{"compound": "Cl6NaNpPb", "space_group": "P-31c", "method": "r²SCAN+rVV10 shifted to the HSE06 gap", "direct absorption edge (α = 1 μm⁻¹) [eV]": 4.78, "calculated onset–gap separation (E_onset − E_gap) [eV]": 1.06, "direct absorption edge (α = 10 μm⁻¹) [eV]": 5.11, "coefficient of direct absorption for 589 nm light [per μm]": 0.00, "ideal solar cell efficiency for a 0.5 μm thick absorber with direct absorption only [%]": 0.0}
{"compound": "AgGaGeSe4", "space_group": "I-4", "method": "r²SCAN+SOC", "magnitude of the valence-band spin splitting [meV]": 0.00, "k-linear spin-splitting coefficient of the valence band [eV Å]": 0.07, "SOC-induced conduction-band spin splitting [meV]": 0.00}
{"compound": "Ge4Pd3PtY2", "space_group": "P-4m2", "method": "r²SCAN", "4s-projected electron count per Ge site in the occupied bands": 1.4, "mean energy of the filled germanium 4s states measured from the Fermi level [eV]": -9.21, "4p-projected electron count per Ge site in the occupied bands": 2.9, "mean energy of the filled germanium 4p states measured from the Fermi level [eV]": -3.69}
{"compound": "Mn3NbO16P4", "space_group": "P1", "method": "r²SCAN+U", "second-order elastic constant C24 [GPa]": -1.1, "second-order elastic constant C25 [GPa]": -2.5, "second-order elastic constant C26 [GPa]": 0.8, "second-order elastic constant C34 [GPa]": -2.7, "second-order elastic constant C35 [GPa]": 15.2, "second-order elastic constant C36 [GPa]": -0.5}
{"compound": "FeMn3", "space_group": "Immm", "method": "r²SCAN", "bare plasma frequency ω_pl [eV]": 2.91, "rms band velocity at the Fermi level [×10⁵ m/s]": 2.31, "product of resistivity and mean free path [×10⁻¹⁶ Ω m²]": 15.2, "min. plasma freq. [eV]": 2.50, "largest principal plasma frequency [eV]": 3.57, "ρ × λ (best axis) [×10⁻¹⁶ Ω m²]": 10.7}
{"compound": "AcO8Rb3V2", "space_group": "P-3m1", "method": "r²SCAN shifted to the HSE06 gap", "ordinary refractive index at 589 nm": 1.81, "refractive index for 589 nm light polarised parallel to the c-axis": 1.87}
{"compound": "Pt3RhSr2Zn4", "space_group": "P-4m2", "method": "r²SCAN", "Sr 4d contribution to N(E_F) in states per eV per Sr atom": 0.22, "Rh 4d contribution to N(E_F) in states per eV per Rh atom": 0.51, "Pt 5d contribution to N(E_F) in states per eV per Pt atom": 0.15, "Zn 3d contribution to N(E_F) in states per eV per Zn atom": 0.008}
{"compound": "Sb3Se4", "space_group": "C2/m", "method": "r²SCAN+rVV10", "average QTAIM atomic volume of Sb [Å3]": 24.4, "average QTAIM atomic volume of Se [Å3]": 30.0}
{"compound": "Ga2Mg2Ni3", "space_group": "R-3m", "method": "r²SCAN", "imaginary part of the dielectric constant due to interband transitions at 0.5 eV": 42, "imaginary part of the dielectric constant due to interband transitions at 0.75 eV": 49, "imaginary part of the dielectric constant due to interband transitions at 1 eV": 32, "imaginary part of the dielectric constant due to interband transitions at 1.25 eV": 28, "imaginary part of the dielectric constant due to interband transitions at 1.5 eV": 17, "imaginary part of the dielectric constant due to interband transitions at 2 eV": 13}
{"compound": "Ba3P4", "space_group": "Fdd2", "method": "r²SCAN+SOC", "magnitude of the valence-band spin splitting [meV]": 1, "SOC-induced conduction-band spin splitting [meV]": 0.00}
{"compound": "FeO6OsPa", "space_group": "C2/c", "method": "r²SCAN+U", "average QTAIM atomic volume of Fe [Å3]": 10.3, "average QTAIM atomic volume of Pa [Å3]": 15.8, "average QTAIM atomic volume of Os [Å3]": 10.9, "average QTAIM atomic volume of O [Å3]": 12.5}
{"compound": "In2SeTe2", "space_group": "Cc", "method": "r²SCAN+rVV10", "electron effective mass perpendicular to the bc plane [m_0]": 0.15, "conduction-band effective mass along b [m_0]": 0.16, "electron effective mass along c [m_0]": 0.17}
{"compound": "FeMnP2", "space_group": "Pmc21", "method": "r²SCAN", "V/N [Å^3/atom]": 11.8}
{"compound": "BaLaO4Sc", "space_group": "I4mm", "method": "r²SCAN shifted to the HSE06 gap", "ordinary refractive index at 589 nm": 2.06, "refractive index for 589 nm light polarised parallel to the c-axis": 2.11}
{"compound": "Bi3NaO12Ra4", "space_group": "Im-3m", "method": "HSE", "calculated SOC-corrected band gap [eV]": 1.95}
{"compound": "KMnNpO6", "space_group": "P312", "method": "r²SCAN shifted to the HSE06 gap", "direct absorption edge (α = 1 μm⁻¹) [eV]": 2.94, "calculated onset–gap separation (E_onset − E_gap) [eV]": 0.04, "direct absorption edge (α = 10 μm⁻¹) [eV]": 3.83, "coefficient of direct absorption for 589 nm light [per μm]": 0.00, "ideal solar cell efficiency for a 0.5 μm thick absorber with direct absorption only [%]": 4.6}
{"compound": "Ga3V2Zr3", "space_group": "P63/mcm", "method": "r²SCAN", "magnetic moment per atom [μ_B/atom]": 0.00}
{"compound": "F8Pb2Ti", "space_group": "C2/m", "method": "r²SCAN+SOC", "magnitude of the valence-band spin splitting [meV]": 0.00, "k-linear spin-splitting coefficient of the valence band [eV Å]": 0.00, "SOC-induced conduction-band spin splitting [meV]": 0.00, "CB spin-splitting coefficient α [eV Å]": 0.00}
{"compound": "CS3Sc4", "space_group": "I4/mmm", "method": "r²SCAN", "K_0 [GPa]": 111}
{"compound": "FHLi", "space_group": "Fmmm", "method": "r²SCAN+rVV10", "effective mass of electrons in the layer plane [m_0]": 0.61, "electron DOS effective mass [m_0]": 4.2, "effective conduction band density of states (300 K) [per cm³]": 2.2e+20, "energy separation to the next conduction band [eV]": 3.55, "hole effective mass m_p* [m_0]": 2.4, "intralayer hole effective mass [m_0]": 1.6}
{"compound": "RuSc3Zn2", "space_group": "Cmmm", "method": "r²SCAN", "imaginary part of the dielectric constant due to interband transitions at 3 eV": 13, "imaginary part of the dielectric constant due to interband transitions at 5 eV": 8.9}
{"compound": "CoO6Pb2Pu", "space_group": "C2/m", "method": "r²SCAN+U", "energy above hull (E_hull) [meV atom⁻¹]": 99, "ρ [g/cm3]": 9.65, "heat of formation with spin-orbit effects included [eV/atom]": -1.877}
{"compound": "Ni5RhZn6", "space_group": "Cmmm", "method": "r²SCAN", "color coordinate L*": 81, "a* coordinate in CIELAB color space": -1, "b* coordinate in CIELAB colour space": 9, "C*": 9}
{"compound": "K3Cu2NiBr9", "space_group": "C2/m", "method": "r²SCAN+U+rVV10", "minimum nickel–bromine bond distance d_min [Å]": 2.42, "minimum copper–bromine bond distance d_min [Å]": 2.45, "minimum potassium–bromine bond distance d_min [Å]": 3.18}
{"compound": "Cr2Rh9Ru", "space_group": "P4/mmm", "method": "r²SCAN", "minimum chromium–rhodium bond distance d_min [Å]": 2.65, "Rh–Rh nearest-neighbor distance [Å]": 2.67, "minimum ruthenium–rhodium bond distance d_min [Å]": 2.67}
{"compound": "AuLa3Mg3Pd2", "space_group": "P-62m", "method": "r²SCAN", "average QTAIM atomic volume of La [Å3]": 24.8, "average QTAIM atomic volume of Mg [Å3]": 9.5, "average QTAIM atomic volume of Pd [Å3]": 35.9, "average QTAIM atomic volume of Au [Å3]": 45.0}
{"compound": "Bi2S4Sr", "space_group": "R-3m", "method": "r²SCAN+SOC", "magnitude of the valence-band spin splitting [meV]": 0.00, "k-linear spin-splitting coefficient of the valence band [eV Å]": 0.00, "SOC-induced conduction-band spin splitting [meV]": 0.00, "CB spin-splitting coefficient α [eV Å]": 0.00}
{"compound": "Sc5Ru", "space_group": "C2/m", "method": "r²SCAN", "shear modulus of elasticity [GPa]": 38.4, "E [GPa]": 96.7, "negative ratio of transverse to axial strain": 0.26, "ρ [g/cm3]": 4.06, "incompressibility K [GPa]": 66.0, "elastic anisotropy index Aᵁ": 0.32}
{"compound": "Au7CaZn5", "space_group": "Imm2", "method": "r²SCAN", "Ca 3d contribution to N(E_F) in states per eV per Ca atom": 0.29, "Au 5d contribution to N(E_F) in states per eV per Au atom": 0.059, "Zn 3d contribution to N(E_F) in states per eV per Zn atom": 0.007}
{"compound": "La6P17Pd6", "space_group": "I-43m", "method": "r²SCAN", "remark": "metallic, and in good metals electrons carry most of the heat", "ratio of bulk to shear moduli (K/G)": 1.90, "longitudinal speed of sound [km s⁻¹]": 5.44, "shear sound velocity [km s⁻¹]": 3.03, "Debye-averaged speed of sound [km s⁻¹]": 3.37, "T_Debye [K]": 371, "minimum lattice thermal conductivity [W m-1 K-1]": 0.87}
{"compound": "K2Ta4O11", "space_group": "R-3c", "method": "r²SCAN", "avg. Bader charge (K) [e]": 0.86, "avg. Bader charge (Ta) [e]": 3.05, "avg. Bader charge (O) [e]": -1.27}
{"compound": "Ca3Li4N6Sn2", "space_group": "C2/m", "method": "r²SCAN", "hole effective mass at 11° from [101] [m_0]": 0.41, "hole effective mass at 15° from [10−1] [m_0]": 2.9, "b-axis hole mass m_h,b [m_0]": 7.2}